Simulation summary

formula	symmetry	system	expt.	functional	remark	result
PtPd5	C2/m	(010) surface, 12.4 Å film	-	optB86b-vdW	doubtful: it includes the strain energy of another functional's geometry	surface energy per unit area 2.04 J/m2
MnCo	P$\bar{3}$m1, trigonal	(10$\bar{1}$0) surface, slab thickness = 6.3 Å	-	AM05	doubtful: it includes the strain energy of another functional's geometry	surface energy per unit area 3.45 J/m2
Pt3B	P6322	P substituting for B, 1 in 6	-	PBEsol	doubtful	substitution energy E$_{sub}$ 0.16 eV
CuC$_{3}$NH$_{4}$I	-	neutral H-site vacancy (VH) (site 4 of 4) in a sheet, calculated in a cell of 40 atoms	-	r2SCAN+rVV10	-	electron affinity (EA) 4.19 eV
Y$_{2}$Cu$_{3}$AlGa	Cm, monoclinic	-	-	PET-MAD-S 1.6 (machine-learned potential)	-	bulk elastic modulus 76 GPa
Li3Au8	C2/m	-	-	PBEsol	-	near-Fermi-level density of states (DOS, window half-width ≈ 0.4 eV) 0.258 states/eV per atom
ThFe2Si2	I4/mmm	(100) surface, 6.0 Å film	-	PBEsol	-	magnetization M 0.23 μ_B/atom
NiAs-type SnCu	-	-	-	HSE12s	-	near-Fermi-level density of states (DOS, window half-width ≈ 0.4 eV) 0.267 states/eV per atom
CrMnSb2O8	Cmmm	neutral Mn-on-Sb antisite, 24-atom cell	-	HSE06	not the ground state	calculated energy of the lowest unoccupied state relative to the highest occupied state 0.000 eV; total spin moment m$_{s}$ of the cell 16 Bohr magnetons; maximum local spin moment 3.606 Bohr magnetons
HfZrSSe$_{3}$	P$\bar{3}$m1, trigonal	neutral antisite S on the Se sublattice (SSe) (site 3 of 3), calculated in a cell of 48 atoms	-	r2SCAN+D3(BJ)	-	average outward displacement of the defect's nearest neighbors -0.027 angstrom; largest displacement of a host atom 0.029 angstrom
Ti$_{3}$Rh$_{4}$Au	R$\bar{3}$m, rhombohedral	(10$\bar{1}$0) surface, slab thickness = 3.8 Å	-	PBEsol	-	surface energy per unit area 2.22 J/m2
CrPt$_{5}$	Cmmm, orthorhombic	-	-	HISS	-	near-Fermi-level density of states (DOS, window half-width ≈ 0.2 eV) 0.405 states/eV per atom; near-E$_{F}$ spin polarization 14.82 %; maximum local spin moment 3.430 Bohr magnetons
LaRhSn$_{2}$	Cmcm, orthorhombic	(1 0 0) surface, slab thickness = 6.8 Å	-	r2SCAN	-	calculated E$_{g}$ 0.00 eV
MnHgTe$_{2}$	R$\bar{3}$m, rhombohedral	(11$\bar{2}$0) surface, slab thickness = 3.8 Å	-	r2SCAN	-	electron affinity (EA) 4.35 eV
Te$_{3}$Se$_{8}$IO$_{3}$	P1, triclinic	middle dopant pair	-	N12	doubtful: it includes the strain energy of another functional's geometry	energy of the pair relative to the two isolated defects -1.268 eV
Ga19Pb2N9P12	P1	close pair	-	r2SCAN-L	doubtful: it includes the strain energy of another functional's geometry	energy of the pair relative to the two isolated defects -2.957 eV
CoNiCu$_{3}$Al$_{5}$	P4mm, tetragonal	-	-	r2SCAN	-	cell length a 2.907 angstrom; lattice constant c 14.62 angstrom; density ρ 5.956 g/cm3; nearest-neighbor distance averaged over all atoms 2.501 angstrom; minimum nearest-neighbour distance 2.452 angstrom
Pd$_{3}$Te$_{4}$	I4$_{1}$/amd, tetragonal	Pt incorporated on the Pd sublattice (PtPd) (4-fold site), substitution level 1/12	-	r2SCAN	-	cell length a 7.946 angstrom; lattice constant c 11.26 angstrom; avg. dopant–NN distance (4 neighbors) 2.599 angstrom; change in average atomic volume -0.102 %
NbRhAu	I4mm, tetragonal	-	-	PET-MAD-S 1.6 (machine-learned potential)	-	cell volume per atom 16.4 Å3/atom
Y$_{6}$Sb$_{2}$AsTe$_{3}$	P$\bar{1}$, triclinic	neutral Y-site vacancy (VY) (next to 3 Sb and 3 Te), calculated in a cell of 36 atoms	-	r2SCAN	-	near-Fermi-level density of states (DOS, window half-width ≈ 0.4 eV) 0.319 states/eV per atom
Hf$_{4}$Pt$_{2}$NiPdGe$_{4}$	Cm, monoclinic	-	-	LDA	doubtful: it includes the strain energy of another functional's geometry	mixing enthalpy with respect to R3m Hf$_{2}$PtNiGe$_{2}$ and R3m Hf$_{2}$PtPdGe$_{2}$ 1.898 meV/atom
Co3Ni8	C2/m	(100) surface, 7.5 Å film	-	HSEsol	-	near-Fermi-level density of states (DOS, window half-width ≈ 0.2 eV) 0.226 states/eV per atom; near-E$_{F}$ spin polarization 9.86 %; maximum local spin moment 2.180 Bohr magnetons
hcp Ni	P63/mmc	(10-11) surface, 5.6 Å film	Ni (Fm-3m): work function 5 eV (approximate value, photoelectric)	vdW-DF2	-	electron work function 4.66 eV
LiCdTi$_{2}$Al$_{2}$Ga$_{2}$	Fmm2, orthorhombic	-	-	r2SCAN	-	density ρ 5.308 g/cm3; nearest-neighbor distance averaged over all atoms 2.768 angstrom; cell length a 7.803 angstrom; unit-cell edge length b 8.113 angstrom; lattice constant c 16.15 angstrom; Cd–neighbour distance averaged over the 12 closest atoms 2.842 angstrom